Ba$_2$Mg$_3$Bi$_4$ (#64) by hybrid DFT (HSE06) → calculated band gap 0.00 eV
NaLiNpBr$_6$ (#163) by r2SCAN+rVV10 → calculated band gap 1.69 eV
BaCrF$_7$ (#14) by hybrid DFT (HSE06) → calculated band gap 0.11 eV
GdTbO2Se (P3m1) by hybrid DFT (HSE06) (remark: 4f levels left out) → calculated band gap 3.16 eV
Ag$_5$AsSe$_4$Cl$_2$ (#38) by hybrid DFT (HSE06) → calculated band gap 1.42 eV
NaYMnWO$_6$ (#4) by hybrid DFT (HSE06) → calculated band gap 3.45 eV
UMo2O8 (Pban) by hybrid DFT (HSE06) → calculated band gap 1.23 eV
ScPd$_5$In$_4$ (#123) by DFT (r2SCAN) → calculated band gap 0.00 eV